Simulation summary

(2-1-13)-oriented GaV8 surface (R-3, #148) by r²SCAN -> surface energy 2.33 J/m2
FeUO4 (Pbcn), (001) surface by r²SCAN -> surface energy 1.07 J/m2
Ca3BN3 (P4/mmm, #123) by HSE06 -> calculated band gap 1.33 eV
W2SrO6 (C2/m, #12) by r²SCAN -> density 7.26 g/cm³, energy above competing phases 67 meV/atom, cohesive energy 6.42 eV/atom